Compound; Space group; Method; Remark; net magnetization [μ_B/atom]
trigonal GaTi36O18; P3m1, No. 156; LDA; -; 0.00
Ruddlesden-Popper Ba2ZrO4; -; r²SCAN; -; 0.00
tetragonal Ir4Al5; I4/mmm, No. 139; r²SCAN; the magnetic order is undecided; 0.12
orthorhombic NaLa7Ru3Rh4Si5; Imm2, No. 44; r²SCAN; -; 0.00
rhombohedral Mn2O3; R-3, No. 148; r²SCAN; -; 0.00
Ag3Sn5P6; R3m; r²SCAN; -; 0.00
hexagonal Nb5Se8; P63/mmc, No. 194; r2SCAN+rVV10; -; 0.11
trigonal Hg3ScHf5N5; P3m1, No. 156; r²SCAN; -; 0.00
PtReN2; P-6m2; r²SCAN; -; 0.00
orthorhombic LaYO3; Pnma, No. 62; HSE06; -; 0.00
ZnAl2SiN4; Pmn21; HSE06; -; 0.00
triclinic Cs7SiAs7S15; P1, No. 1; r2SCAN+rVV10; -; 0.00